First-principles data

half-Heusler ZrPtSn | r2SCAN meta-GGA | density 10.37 g/cc | energy above the convex hull of competing phases -266 meV/atom | E_coh 6.00 eV atom⁻¹
Ni3V2O8 [Cmce] | Meep, on r²SCAN+U with the gap of HSE06 | extinction ratio of the wire grid at 193 nm 38.2 dB | optical transmission through the wire-grid polarizer (WGP) at 193 nm 26 %
Pb2TiO4 [P4_2/mbc, tetragonal] | r2SCAN meta-GGA | ΔE_f -2.15 eV atom⁻¹
BePtS2 [P4_2/mmc, tetragonal] | r2SCAN meta-GGA | ΔE_f -0.84 eV atom⁻¹
Zr2CN [I4_1/amd, tetragonal] | r2SCAN meta-GGA | modulus of rigidity (G) 184 GPa | Young's modulus 442 GPa
cyclodecasulfur (elemental sulfur) | BSE on r²SCAN | S K-edge XLD 0.63 Mb | E_CBM − E_peak for the first S K-edge XANES peak (BSE) 2.0 eV
AlMoReO6 [P4_2nm, tetragonal] | r2SCAN meta-GGA | compression modulus 274 GPa
Cu3Mo2O9 [P-1, triclinic] | r²SCAN+U, at 0 K, by one route | spontaneous electric polarisation (P_s) 0 μC cm⁻²